Crystal	Case	Theory	Remark	Result
B2H6/(2×2)-O/Ru(0001) with a quarter monolayer of hcp-site O	molecular adsorption, coverage 0.99 nm⁻²	r2SCAN+rVV10	at best metastable, as a reacted form is lower in r2SCAN+rVV10	total Bader charge summed over the adsorbate atoms, net of nuclear charge 0.03 e; adsorbate-induced work-function shift, Δφ -0.35 eV
adsorbed HF on Mo(110) with preadsorbed F at 10.7 atoms/nm²	surface cell area 1.12 nm²	rev-vdW-DF2	an adsorbed state may be short-lived; the layer has a lower arrangement that the search missed	q_Bader(ads) -0.01 e; ΔWF on adsorption -0.10 eV; ω_max of the adsorbate (harmonic) 2616 1/cm